Calculated properties

Crystal & System & Functional & Remark & Result \\
\hline
amorphous Ga-Zn oxide (Ga:Zn = 2:1) & Zn atom (neighbours O at 2.01, 2.01, 2.01 and 2.01 Å; nearest metal Zn at 2.72 Å; 6.38 Å from the defect) at an O vacancy holding one H (charge 0; as H on metal; the missing O was bonded to 2 Ga and 1 Zn; nearest metals Ga at 1.8 Å, Ga at 1.9 Å, Zn at 3.3 Å, Ga at 3.3 Å and Ga at 3.3 Å) & r2SCAN & a learned potential made the glass; the structure isn't a minimum in HSE06; it may ionize in a larger cell; this form is never the stable one in HSE06 & l = 0 component of the spin population in the atom's PAW augmentation sphere 0.006 electrons; p contribution to the atom's net spin in its projector augmented-wave (PAW) sphere 0.002 electrons; spin-up minus spin-down d occupation in the atom's PAW sphere 0.000 electrons \\
SiHCl₃* → SiHCl₂* + Cl* over Si-terminated tetragonal WSi₂(112) in the presence of 9.6 CO per nm² & cell cross-section 1.24 nm^2 & rev-vdW-DF2 & the layer has a lower arrangement that the search missed; the surface itself rearranges; counts from the reactant's rearranged layer; the top may be too high, as its layer is in a higher form than the reactant's; the search may have missed a lower arrangement of the layer; may include a further rebuilding of the surface; the layer is metastable & d(Si–Cl) at the transition state for the bond being cleaved 2.55 Å; modulus of the imaginary harmonic frequency of the transition structure on a rigid slab 70 cm-1; net charge on the adsorbate at the saddle point (Bader partitioning) -0.54 e; ZPE correction to the forward barrier -0.05 eV \\